Simulation summary

formula & space group & functional & result \\
\hline
SnSi2Ge3 & I-4m2 & PBE & elastic-constant Debye temperature T_D 363.2 K \\
Li6Hf2Se7 & C2/c & PBE & formation energy per atom -1.3 eV atom⁻¹ \\